{"formula": "BaSr2Ca15", "sg": "C2/m", "xc": "MACE-MPA-0 (machine-learned potential)", "bulk modulus K [GPa]": 16}